Fe₃(HPO₄)₂(OH)₅·2H₂O (No. 1) was studied in r2SCAN+U+rVV10, where its deviation from collinearity of the nearest mutually rotated spins in the spin spiral equals 70 °.